DFT results

We ran PBE0-D3(BJ)//ωB97X-D3(BJ) on gaseous W(CO)5(NCMe) (name: (acetonitrile)pentacarbonyltungsten) (remark: not checked against measurements) and found that its ionization energy without geometry relaxation is 7.48 eV, its IP_ad is 7.38 eV, its vertical electron affinity EA_v is 0.40 eV, its AEA (anion consists of loosely bound fragments) is 1.08 eV and its VDE (fragmented anion, loosely held together) is 2.82 eV.
When gaseous HfMe (name: methylhafnium) is calculated with PBE0-D3(BJ)//ωB97X-D3(BJ) (remark: not checked against measurements), the ionization energy without geometry relaxation is 6.39 eV, the IP_ad is 6.34 eV and the vertical electron affinity EA_v is 0.20 eV.
When gaseous GaCl(NH2) (name: amidochlorogallium) is calculated with CCSD(T)//ωB97X-D3(BJ) (remark: not checked against measurements), the ionization energy without geometry relaxation is 8.72 eV, the IP_ad is 7.46 eV, the vertical electron affinity EA_v is 1.76 eV, the adiabatic electron affinity (EA_a) is 2.32 eV and the negative-ion vertical detachment energy is 2.93 eV.
When gaseous WOBr3 (name: tribromooxotungsten) is calculated with r2SCAN-D4//ωB97X-D3(BJ) (remark: not checked against measurements), the ionization energy without geometry relaxation is 7.87 eV, the IP_ad is 7.56 eV, the vertical electron affinity EA_v is 2.00 eV, the adiabatic electron affinity (EA_a) is 2.31 eV and the negative-ion vertical detachment energy is 2.53 eV.